| crystal | symmetry | theory | result |
|---|---|---|---|
| Gd$_{3}$O$_{6}$Sc | R$\bar{3}$ | r2SCAN | mean vibrational wavenumber of the Gd sublattice 145 cm-1; mean vibrational wavenumber of the Sc sublattice 283 cm-1; mean vibrational wavenumber of the O sublattice 394 cm-1 |
| NiAs-type lanthanum monoiodide | - | r2SCAN+rVV10 | average phonon wavenumber 97 cm-1; Debye characteristic temperature from the first moment of the phonon spectrum 185 K; maximum phonon gap width Δω$_{max}$ 0 cm-1; phonon zero-point energy E$_{ZP}$ 17.9 meV/atom; specific heat at constant volume at 298 K 0.184 J/g·K |